AuInPt2 (P4/mmm) / MACE-MPA-0 (machine-learned potential) / elastic modulus C44 54.54 GPa / Voigt-Reuss-Hill Poisson ratio ν_VRH 0.375 / polycrystalline longitudinal sound velocity 3.693 km/s / polycrystalline transverse sound velocity 1.651 km/s / elastic Debye temperature θ_D 214.8 K